* Y4NiGa3 in Pmm2, orthorhombic: DFT (r2SCAN) magnetization M 0.04 Bohr magnetons per atom
* C28H30MnN4O8 in P-1, triclinic: r²SCAN+rVV10 magnetization M 0.07 Bohr magnetons per atom